Simulation summary

## Li4PCl [R-3m]
revPBE+D3(BJ) results
electron effective mass: 0.37 mₑ

## ScAlN2 [R-3m]
DFT-PBE results
electron effective mass: 0.36 mₑ

## InGaO3 [Cm], +1.6% uniaxial strain along [001], other dimensions held
DFT-PBEsol results
electron effective mass: 0.17 mₑ

## tetragonal Hf4Sr2PbBaO12 [I4/mmm]
DFT-PBEsol results
electron effective mass: 0.75 mₑ

## tetragonal Ba3O2Se [I4/mmm]
PW91 results
electron effective mass: 0.43 mₑ

## Ge3As4 [P31c]
DFT-r2SCAN results
electron effective mass: 0.34 mₑ

## trigonal Cs2ZrF6 (cesium zirconium fluoride) [P-3m1]
revPBE results
remark: doubtful
electron effective mass: 3.94 mₑ

## monoclinic WO3 [P21/c], under uniaxial strain of +2% in the [010] direction, other dimensions fixed
DFT-PBEsol results
remark: doubtful
electron effective mass: 0.39 mₑ
experiment: unstrained WO3 (P21/c): electron mass = 0.9 m_e (298 K, approximate value)

## monoclinic ordered Sn0.75Ge0.25O [Cm], at p = 8 GPa
rev-vdW-DF2 results
electron effective mass: 0.25 mₑ

## InCu7O4 [C2/m], -1% uniaxial strain along [001]
DFT-PBE results
electron effective mass: 0.22 mₑ

## tetragonal ScInAlN3 (scandium indium aluminum nitride) [I4mm]
mBJ results
remark: doubtful
electron effective mass: 0.47 mₑ

## orthorhombic ordered Sn0.5Ge0.5Se [Pmn21], under biaxial strain of +0.8% in the (010) plane
WC results
electron effective mass: 0.29 mₑ

## rhombohedral ordered Ga1.5Al0.5O3 [R3], under uniaxial strain of +3.6% in the [11-20] direction, other dimensions fixed
DFT-PBEsol results
electron effective mass: 0.25 mₑ

## monoclinic ordered Ga0.25Al0.75N [Cm], under biaxial strain of +0.5% in the (001) plane
PBE+D3 results
electron effective mass: 0.31 mₑ

## orthorhombic ordered W0.75Mo0.25S2 [Imm2], under +1.5% shear between [100] and [010]
PBE+D3(BJ) results
remark: doubtful
electron effective mass: 0.55 mₑ

## orthorhombic LiZnF3 (lithium zinc fluoride) [Pnma]
DFT (LDA) results
electron effective mass: 0.51 mₑ